1. LaYTa2O8 (P2), W-for-Ta substitution (W_Ta) (site 2 of 2), 1 in 4: LDA net magnetic moment of the simulation cell (spin only) 0.999 Bohr magnetons